Simulation summary

We ran r²SCAN with half a core hole on an O atom (neighbours Ga at 1.83 Å (which has 4 O), Zn at 1.88 Å (4 O), In at 2.15 Å (6 O)) in amorphous phase of In-Ga-Zn-O with 1:4:1 cation stoichiometry (defect-free quenched configuration #8, spectral broadening 1 eV, measured ZnO peak used as the energy calibration standard) (remark: not checked against measurements; a learned potential made the glass) and found that its O K-edge absorption cross section at the 1st of 3 peaks is 0.96 Mb, its oxygen K-edge photoabsorption cross section at peak 2 of 3 is 1.28 Mb and its σ_peak (O K-edge XAS, peak 3 of 3) is 0.46 Mb. When diffusion of the pair of substitutional B and a vacancy on Si sites along the Σ3 (111)[1-10] symmetric tilt grain boundary in fluorite NiSi2 is calculated with RPBE (remark: not checked against measurements), the E_seg relative to the same defect in bulk NiSi2 (negative = bound) is 0.45 eV. We ran harmonic transition-state theory on r²SCAN+rVV10//rev-vdW-DF2 on AlCl3(ads) → AlCl2(ads) + Cl(ads) on Al/Cu-terminated θ-CuAl2(101) (remark: the same calculation in rev-vdW-DF2 missed its lab check on barriers) and found that its log10 of the forward rate coefficient in s⁻¹ at 200 °C is 12.3, its log10 of the forward rate coefficient in s⁻¹ at 300 °C is 12.4, its log10 of the forward rate coefficient in s⁻¹ at 400 °C is 12.4, its log10(k_rev/s⁻¹) at 300 °C, per site at unit coverages is 12.2 and its log10 of the fraction of gas-phase collisions with the surface that lead to reaction at 300 °C is 0.0. When the reaction HCHO* → CH2* + O* on Ru(0001) precovered with 3.1 Me-amd per nm² (1.59 nm² cell, Me-amd: N,N'-dimethylacetamidinate) is calculated with harmonic transition-state theory on r²SCAN+rVV10//rev-vdW-DF2 (remark: the same calculation in rev-vdW-DF2 missed its lab check on clean surfaces' barriers; any barrier to entering the layer is left out), the log10 of the probability of reaction per impinging gas molecule at 300 °C, provided the layer does not block it is -0.3. When decohesion at a (0001) layer of iridium atoms substituting for cobalt in Co (P6_3/mmc) (Ir areal density 4.78 nm⁻², i.e. 1 per 4 in-plane primitive cells, uncharged cell, interlayer spacing 1.98 Å at the cut) is calculated with r²SCAN+rVV10 on rescaled PBEsol geometries (remark: not checked against measurements), the relaxed cleavage energy (sum over both faces) is 4.95 J m⁻². We ran ωB97M-V//ωB97X-D3(BJ) on the gas-phase abstraction MoHCp(CO)3 + O → MoCp(CO)3 + OH (remark: this method missed its lab check on transition metals' reaction enthalpies) and found that its enthalpy of reaction at 298 K is -145.7 kJ/mol, its Gibbs free energy change for the reaction at 100 °C and 1 bar is -159.6 kJ/mol, its Gibbs free energy change for the reaction at 200 °C and 1 bar is -163.1 kJ/mol, its Gibbs free energy change for the reaction at 300 °C and 1 bar is -166.5 kJ/mol and its Gibbs free energy change for the reaction at 400 °C and 1 bar is -169.7 kJ/mol. We ran ωB97M-V//r²SCAN+rVV10 on the etch reaction MnCl2(s) + Hacnac(g) → MnCl(acnac)(g) + HCl(g) (acnac = 4-iminopent-2-en-2-olate) of periodic bulk crystal of MnCl2 (R-3m) (remark: only r2SCAN+rVV10 has a lab check's verdict) and found that its overall reaction energy per removed atom is 2.36 eV. When a substitutional Ir impurity at the Ga site (IrGa) in ZnInGaO4 (R3m) is calculated with HSE06 hybrid DFT (remark: spin-orbit coupling matters here, and is left out; less sure for a partly filled d or f shell; a charge may not be stable; the carriers may be the host's own; the host's gap may be too narrow), the trap level Et − Ev (3+/2+) is 0.05 eV.